First-principles data

Crystal & Space group & Case & Functional & Remark & Conduction-band effective mass [m_e] & measured \\
\hline
PbHg$_2$Zn$_2$S$_5$ & Imm2 & keeping the CdHg$_2$Zn$_2$S$_5$ lattice & revTPSS & - & 0.41 & - \\
Ge4SSe2Te & Pm & +1% uniaxial strain along [010], other dimensions held & rev-vdW-DF2 & - & 0.23 & - \\
B$_6$PN$_5$ & P31m & - & DFT-PBEsol & - & 0.40 & - \\
silicon(IV) oxide & Pna2$_1$ & - & DFT-PBE & - & 0.55 & SiO2 (amorphous): electron mass = 0.5 m_e (film, tunnelling effective mass, thermally grown thin oxide, Fowler-Nordheim tunnelling) \\
Pb$_3$In$_2$O$_6$ & I4/mmm & - & DFT-r2SCAN & - & 0.49 & - \\
CdAlGaS4 & I-4 & -2% biaxial strain in the (110) plane & DFT-PBEsol & - & 0.24 & - \\
magnesium orthogermanate & P$\bar{3}$m1 & [11$\bar{2}$0] axis strained by +1.6%, remaining dimensions unchanged & r2SCAN+D3(BJ) & - & 0.39 & - \\
phenacite-type trigermanium tetranitride & - & ε_[1$\bar{1}$00] = +0.75%, uniaxial & DFT-PBE & - & 0.21 & - \\
ordered Hf$_{0.2}$Zr$_{0.8}$O$_2$ & R$\bar{3}$m & at 10 gigapascals & DFT-r2SCAN & - & 0.88 & - \\
MoO3 & - & sheet, +1.5% biaxial strain in its plane & DFT-PBE & - & 0.82 & - \\
ordered In$_{0.25}$Al$_{0.75}$Sb & Amm2 & ε_[001] = +2%, uniaxial & GLLB-SC & doubtful & 0.16 & - \\
tin monocarbide & P6$_3$mc & - & DFT-PBEsol & - & 0.09 & - \\
Hf$_3$S$_4$Se$_2$ & - & isolated sheet, under an in-plane biaxial strain of -0.75% & DFT-PBEsol & doubtful & 0.38 & - \\
rock-salt rubidium fluoride & - & -3% equibiaxial strain in (110), other strain components zero & GLLB-SC & - & 0.52 & - \\
NaBiS2 & Cccm & - & DFT-PBEsol & doubtful & 0.20 & - \\
ordered Sn$_{0.2}$Si$_{0.8}$C & I$\bar{4}$m2 & +3% equibiaxial strain in (100), other strain components zero & DFT-PBEsol & - & 0.30 & - \\